clean cobalt (0001) surface, HfCl4 adsorbed on a full inhibitor layer of ethanol (bound by EtOH → C2H5O* + ½ H2; 5.4 per nm²), less one molecule per cell,, 1.47 nm² surface unit cell by transition-state theory on optB88-vdW//r2SCAN+rVV10 (remark: not checked against measurements; it binds more strongly between the inhibitors; rates may be too high at low temperature; the reference layer relaxed to a lower form; with estimated vibrations) → log10 k_des (k_des in s⁻¹) for desorption of the intact molecule at 150 °C 12.4
H interstitial near where Al2O3 meets the (0001) face of Al0.25Ga0.75N, interface 1: amorphous Al2O3 on the (0001) Ga-terminated face of Al0.25Ga0.75N, site 5.0 Å into the Al2O3, bonded to 1 O at q = +1, to 2 Al at q = -1 by HSE (remark: one site in one model; the H stays a proton, with its electrons on the stack's own atoms; this method missed its lab check) → isotropic 27Al hyperfine parameter at the most spin-polarized atom in charge state 0 366.4 MHz
adsorbed CF2 on the O-terminated TiN(111) surface, where O fully occupies the next N layer and every third O carries one H, intact molecule, surface coverage 1.08 nm^-2 by rev-vdW-DF2 (remark: an idealized termination; at best metastable, as a reacted form is lower in r2SCAN+rVV10) → shortest C_ads–Ti_surf bond distance 2.15 Å
the aqueous equilibrium [TiF3(OH)(H2O)2] ⇌ [TiF3(OH)2]⁻ + H2O + H⁺ by PBE0-D3(BJ)/SMD//B3LYP-D4 with no outer waters and a literature proton hydration energy (remark: the same calculation in ωB97M-V/SMD missed its lab check; the method's mean absolute error on like measurements is 4.1 log units) → acid dissociation exponent at 25 °C 4.5
TiSi2 (No. 70), random distribution of B on the Si sublattice, concentration 9% on the silicon sublattice, 6.2 per 100 sites overall by GGA-PBEsol → typical B–B nearest-neighbor distance 3.45 Å, typical dNN(B→Ti) 2.43 Å, typical dNN(B→Si) 2.30 Å, typical Ti–Ti nearest-neighbor distance 3.10 Å, typical dNN(Ti→Si) 2.50 Å, typical Si–Si nearest-neighbor distance 2.50 Å
the gas-phase dissociative ionization e⁻ + APTES → Si(OEt)3 + NH2CH2CH2CH2⁺ (rearranged) + 2 e⁻, parent molecule: (3-aminopropyl)triethoxysilane by B2GP-PLYP-D3(BJ)//ωB97X-D3(BJ) (remark: not checked against measurements) → thermochemical reaction threshold ΔE(0 K) 9.76 eV
amorphous phase of In-Ga-Zn-O with 3:2:1 cation stoichiometry, H atom (of a hydroxyl; nearest O at 1.008 and 1.65 Å; its O has Ga at 1.89 Å (which has 3 O), In at 2.13 Å (6 O)) at an O vacancy holding two H (charge +2; as one H on metal and a hydroxyl; the missing O was bonded to 2 In, 1 Ga and 1 Zn; nearest metals Ga at 1.9 Å, Zn at 2.4 Å, In at 2.7 Å, In at 3.0 Å and In at 3.7 Å) by LAK on r2SCAN geometries (remark: such values missed their lab check, which had only other elements; a learned potential made the glass) → C_Q(²H) 0.174 MHz, quadrupole asymmetry parameter η 0.10
the aqueous cleavage of the B-O bond of [B(OH)3-OSiH3]⁻ (a cluster model of borosilicate glass) by water, 3 further explicit waters, in pure water, dissociative path by LC-ωPBE-D3(BJ)/SMD//B3LYP-D4 (remark: this method missed its lab check) → Gibbs energy of activation at 25 °C taken as the largest increase from the reactants or any preceding minimum 46.1 kJ/mol, per-bond log10 TST rate (rate in s⁻¹) in water alone at T = 25 °C 4.7
an isolated pair of neutral N and Nb atoms, lowest electronic state found, relative to the separate atoms by scalar-relativistic CCSD(T) (remark: not checked against measurements; less sure, as one determinant describes the pair poorly) → interaction energy ΔE_int at 0.8 Å 113.2 eV
Rh (No. 225), Si replacing Rh at the peak of the γ-surface path for a 1/6[11-2] displacement on (111) by RPBE on r2SCAN geometries (remark: not checked against measurements) → segregation energy at the site closest to the fault plane (negative = bound) -0.135 eV
interstitial O in amorphous Ga-Zn-O with an Ga/Zn atomic ratio of 2/1, where, in charge state 0, a peroxide bond joins an O lying 1.94 and 1.96 Å from two Ga atoms to an O lying 1.89 Å from Ga and 2.33 Å from Zn by HSE (remark: a learned potential made the glass; not checked against measurements, and a related check on crystals missed; the RPA puts such levels lower in energy; one site in one model) → charge-state transition level (0/−2) under the CBM 1.70 eV
α-cristobalite SiO2(101) surface with 4.9 single silanol groups per nm², band of the antisymmetric C-H stretch of CH3 bonded to O (4 modes per cell) at the reacting site after the step O-H* + Si(nPr)(OMe)3 → O-Si(nPr)(OMe)2* + MeOH, 1.6 nm² supercell by GGA-PBEsol (remark: such values missed their lab check in r2SCAN+rVV10; the product may have lower forms) → harmonic vibrational frequency (intensity-weighted average) 3034 1/cm
potassium impurity at the CSL Σ9 (221)[1-10] symmetric tilt boundary in fcc gold, 0.77 nm² per solute atom by RPBE (remark: only its sign in r2SCAN was checked against measurements) → Δ(2γ_int) per solute atom in the Rice-Wang model, solute at its most stable site on either fracture surface (negative = embrittling) -1.39 eV
gas-phase reaction W(NtBu)2(NMe2)2 + HF → W(NtBu)2F(NMe2) + HNMe2 by PBE0-D3(BJ) (remark: not checked against measurements; the reactants first form a complex; the barrier from the reactants' complex may be much higher) → single-step enthalpy of the transition state relative to separated reactants at 298 K -26.8 kJ/mol, entropy of activation at 298 K and 1 bar (elementary step, from separated reactants) -162 J/(mol K)
perovskite SrTiO3 with 1 Hf for Ti in 4 formula units, (001) film at 0% biaxial strain, space group P1, pseudocubic axes a ≤ b by GGA-PBEsol (remark: not checked against measurements; for one orientation of the dopants) → length of lattice vector a 3.942 Å, unit-cell dimension b 3.942 Å, length of lattice vector c 3.961 Å, volume per formula unit 61.55 Å3, average bond angle at anions shared by neighboring octahedra 166.0 deg, maximum lattice angle deviation from 90° 0.1 deg
hydroxylated monoclinic ZrO2(-111), with 4.5 bridging OH per nm², reaction O-H* + HfCl4 → O-HfCl3* + HCl (first ligand exchange), 1.33 nm² cell by RPBE//r2SCAN+rVV10 (remark: r2SCAN+rVV10 missed its lab check on barriers; a more strongly bound state lies off this path) → barrier height referenced to the adsorbed state 1.07 eV
the gas-phase ion-pair formation e⁻ + HOCO → CO⁺ + OH⁻ + e⁻, parent molecule: hydroxyformyl radical by ωB97M-V//ωB97X-D3(BJ) (remark: not checked against measurements; unsure, as CCSD(T) disagrees) → thermochemical reaction threshold ΔE(0 K) 13.52 eV
amorphous phase of In-Ga-Zn-O with 1:1:2 cation stoichiometry, Ga atom (bonded to 4 O; 3.53 Å from the defect) at an O vacancy holding two H (charge 0; as two H on metals; the missing O was bonded to 1 In, 1 Ga and 2 Zn; nearest metals In at 1.9 Å, Zn at 2.4 Å, Zn at 2.4 Å, Ga at 2.7 Å and Zn at 3.4 Å) by LAK on r2SCAN geometries (remark: such values missed their lab check; a learned potential made the glass; includes a lasting rearrangement of the glass) → C_Q(⁷¹Ga) 26.1 MHz
wurtzite GaN (P63mc), Fe on Ga's site next to a vacancy of N, charge +1, spin 5/2, about Cs symmetry, nucleus: Ga with 4 N at 1.94 to 1.95 Å, 3.19 Å from the atom with the most spin, mean of 2 alike by r2SCAN on HSE06 geometries (remark: the sign means little, as η is near 1) → CQ(⁶⁹Ga) 4.24 MHz
regular near-interface Ge-Ge bond in a nitrided-GeO2/Ge(001) stack, 1.1 Å into the Ge from interface 2, total charge 0, reaction: among the atoms of Ge-Ge + H2O, a step that breaks Ge-Ge and O-H and forms Ge-H and Ge-H by r²SCAN (remark: one path at one site in one model; a more direct path may be much lower; only H's modes are counted; not checked against measurements) → change in forward barrier height due to zero-point energy, for hydrogen -0.187 eV, ZPE correction to the forward barrier (D) -0.133 eV, ZPE(transition state) − ZPE(final state) for hydrogen -0.059 eV, ZPE correction to the reverse activation energy (D) -0.042 eV, zero-point vibrational energy (ZPVE) correction to the energy of reaction, with H -0.129 eV, zero-point energy contribution to ΔE of reaction, with deuterium -0.091 eV
adsorbate-free W(110), C atom (in C10H9ClHf; bonded to H, 2 C and Hf, and to W of the surface; one of 2 alike) of reacted HfCp2Cl2 (split into C10H9ClHf (on W), H (on W) and Cl (on W)), adsorbate coverage of 0.88 per nm² by r2SCAN ΔSCF on r2SCAN+rVV10 geometries (remark: its lab check passed, but had no case like this; other products may be lower) → C 1s core-level binding energy relative to EF (calibrated against one experimental peak) 284.75 eV
[VO2(C2H4O2)(H2O)3]⁺ in aqueous solution, octahedral, singlet, ligand bound by 1 carboxyl O, protonated at carboxyl O; ligand, in any protonation state: acetate by ωB97M-V/SMD//B3LYP-D4 with 12 explicit outer waters → total charge on the outer waters from IAO population analysis 0.44 e
NiBr + NH2 dissociation channel of the isolated NiBr(NH2) molecule by ωB97M-V//ωB97X-D3(BJ) (remark: not checked against measurements) → bond dissociation energy (BDE) at 0 K 2.94 eV
B3 AlP, B_i center by HSE (remark: a lower state may be missing; this method missed its lab check) → charge-state transition level (+1/0) referenced to the VBM 1.76 eV, charge-state transition level (+1/0) under the CBM 0.52 eV, charge-state transition level (0/−1) referenced to the VBM 2.08 eV, charge-state transition level (0/−1) under the CBM 0.20 eV